Calculated properties

InHf4N3 [R3m]; r2SCAN; ΔHf -1.50 eV per atom
sillenite Bi12GeO20; r2SCAN; ΔHf -1.36 eV per atom
NaMn2Ge2 [I4/mmm]; r2SCAN; ΔHf -0.17 eV per atom
BaLaMgRuO6 [F-43m]; r2SCAN; ΔHf -2.63 eV per atom
Ho4Cd [I4/mmm]; vdW-DF-cx; ΔHf -0.12 eV per atom
ordered Sr0.5Ca0.5Cd2 [P6/mmm]; r2SCAN; ΔHf -0.37 eV per atom
MgFe2 [Fd-3m]; r2SCAN; ΔHf 0.16 eV per atom
Y3CuGeSe7 [P63]; r2SCAN+rVV10; ΔHf -1.50 eV per atom
GdBi [Fm-3m]; r2SCAN; ΔHf -1.09 eV per atom
antiperovskite Mn3CuN; r2SCAN; ΔHf -0.32 eV per atom
TiTa6Nb2 [P-3m1]; r2SCAN; ΔHf 0.02 eV per atom
Tl3NbSe4 [I-43m]; r2SCAN+rVV10; ΔHf -0.68 eV per atom
FeAs2O6 [P-31m]; r2SCAN+U; ΔHf -1.50 eV per atom
Y2HfN3 [P-3m1]; r2SCAN; ΔHf -1.97 eV per atom
Ta4Ga2C [Pbam]; r2SCAN; ΔHf -0.38 eV per atom
SrCa2WN4 [Pbca]; HSE06; ΔHf -1.05 eV per atom
YFe2B2 [I4/mmm]; r2SCAN; ΔHf -0.34 eV per atom
Pd2AsTe [P-6m2]; r2SCAN; ΔHf -0.29 eV per atom
ZnIn2SnO6 [Ibca]; r2SCAN; ΔHf -1.78 eV per atom
CuGeAsS [Pca21]; HSE06; ΔHf -0.26 eV per atom
Ag2MgSiSe3S [Cm]; r2SCAN; ΔHf -0.64 eV per atom
K2Cr4O13 [Pc]; r2SCAN; ΔHf -1.87 eV per atom
RbPbIO6 [P6322]; r2SCANh; ΔHf -0.82 eV per atom
Zn3BeTe4 [I-42m]; r2SCAN; ΔHf -0.54 eV per atom